Calculated properties

[r²SCAN+rVV10] Y₄InTe₂ (Cmcm, #63): colour parameter L* = 70, CIE a* = -4, b* = 7, CIE 1976 a,b chroma = 8
[DFT-r2SCAN] Ca₃Pd₄Ge₄ (I-43m, #217): colour parameter L* = 77, CIE a* = -2, b* = 9, CIE 1976 a,b chroma = 9
[DFT-r2SCAN] VCr3Al2 (P4mm): colour parameter L* = 77, CIE a* = 0.00, b* = -1, CIE 1976 a,b chroma = 1
[DFT-r2SCAN] Ni₄ZnSn (C2/m, #12): colour parameter L* = 76, CIE a* = 5, b* = 7, CIE 1976 a,b chroma = 8
[DFT-r2SCAN] Y3Rh4In (R-3m): colour parameter L* = 71, CIE a* = 5, b* = 6, CIE 1976 a,b chroma = 8
[DFT-r2SCAN] FeIr₂ (P-3m1, #164): colour parameter L* = 87, CIE a* = 2, b* = 3, CIE 1976 a,b chroma = 4
[DFT-r2SCAN] Pt₉CuSb₂ (P4/mmm, #123): colour parameter L* = 83, CIE a* = 1, b* = 0.00, CIE 1976 a,b chroma = 1
[DFT-r2SCAN] FePd2 (I4/mmm): colour parameter L* = 82, CIE a* = -1, b* = 0.00, CIE 1976 a,b chroma = 1
[DFT-r2SCAN] Pd₈In₂S (Immm, #71): colour parameter L* = 79, CIE a* = 3, b* = 2, CIE 1976 a,b chroma = 4
[DFT-r2SCAN] Ba₂AgGa₃Ge₄ (P-4m2, #115): colour parameter L* = 78, CIE a* = 1, b* = -1, CIE 1976 a,b chroma = 1
[DFT-r2SCAN] Sr₂IrPtN (P4/mmm, #123): colour parameter L* = 76, CIE a* = 2, b* = -2, CIE 1976 a,b chroma = 3
[DFT-r2SCAN] SrRh6Si4 (P-6m2): colour parameter L* = 79, CIE a* = -2, b* = 5, CIE 1976 a,b chroma = 6
[DFT-r2SCAN] PdAgZn₃ (P2₁/m, #11): colour parameter L* = 90, CIE a* = -5, b* = 18, CIE 1976 a,b chroma = 18
[DFT-r2SCAN] MgAu₈Sn₂ (Immm, #71): colour parameter L* = 88, CIE a* = 1, b* = 5, CIE 1976 a,b chroma = 5
[DFT-r2SCAN] MnFePd₄Ga₂ (P4/mmm, #123): colour parameter L* = 74, CIE a* = 5, b* = 6, CIE 1976 a,b chroma = 7
[DFT-r2SCAN] Co₆AlSi (P4/mmm, #123): colour parameter L* = 84, CIE a* = -3, b* = 14, CIE 1976 a,b chroma = 15
[DFT-r2SCAN] Pd₈In₂Al (Immm, #71): colour parameter L* = 82, CIE a* = 1, b* = 5, CIE 1976 a,b chroma = 5
[r²SCAN+rVV10] Ca₂La₄Bi₃N₂ (I4/mmm, #139): colour parameter L* = 65, CIE a* = 2, b* = -7, CIE 1976 a,b chroma = 7
[DFT-r2SCAN] YScAu₂ (P4/mmm, #123): colour parameter L* = 70, CIE a* = 10, b* = 15, CIE 1976 a,b chroma = 18
[DFT-r2SCAN] HfNiRhIn (F-43m, #216): colour parameter L* = 70, CIE a* = 1, b* = -6, CIE 1976 a,b chroma = 6
[DFT-r2SCAN] Sc₄TaRu₅ (P4/mmm, #123): colour parameter L* = 74, CIE a* = 4, b* = 0.00, CIE 1976 a,b chroma = 4
[DFT-r2SCAN] ZrPd₆Al (P4/mmm, #123): colour parameter L* = 82, CIE a* = -1, b* = -3, CIE 1976 a,b chroma = 3
[DFT-r2SCAN] V₂RhAu (P4/mmm, #123): colour parameter L* = 81, CIE a* = -1, b* = -2, CIE 1976 a,b chroma = 3
[DFT-r2SCAN] Sc5HfPt6 (Immm): colour parameter L* = 76, CIE a* = -4, b* = 45, CIE 1976 a,b chroma = 45
[DFT-r2SCAN] VRh₆Pt₅ (Cmmm, #65): colour parameter L* = 91, CIE a* = 0.00, b* = 2, CIE 1976 a,b chroma = 2
[DFT-r2SCAN] Pd5Ag (Cmmm): colour parameter L* = 85, CIE a* = 0.00, b* = 4, CIE 1976 a,b chroma = 4
[DFT-r2SCAN] RhIr₂ (Immm, #71): colour parameter L* = 90, CIE a* = -1, b* = 0.00, CIE 1976 a,b chroma = 1
[DFT-r2SCAN] Ba₃Co₄Ge₄ (I-43m, #217): colour parameter L* = 75, CIE a* = 1, b* = 3, CIE 1976 a,b chroma = 3
[DFT-r2SCAN] CrMnFeGa (F-43m, #216): colour parameter L* = 75, CIE a* = -2, b* = -1, CIE 1976 a,b chroma = 2
[DFT-r2SCAN] TiNbMo₄ (Cmmm, #65): colour parameter L* = 81, CIE a* = 0.00, b* = -1, CIE 1976 a,b chroma = 1
[DFT-r2SCAN] ErRhGe (Pnma, #62): colour parameter L* = 73, CIE a* = -4, b* = 2, CIE 1976 a,b chroma = 5
[DFT-r2SCAN] MgRh₂Zn₂Ga₂ (R-3m, #166): colour parameter L* = 75, CIE a* = 2, b* = 2, CIE 1976 a,b chroma = 2